First-principles data

bare TiN(100) surface, ordered monolayer of the alkyne C6H10 (R-C≡CH → RCC* + ½ H2, R = butyl), 3.74 molecules per nm², 1 per cell; r²SCAN+rVV10 on rev-vdW-DF2 geometries (remark: this kind of calculation missed its lab check; such changes were mostly too negative); ΔWF upon coating 0.58 eV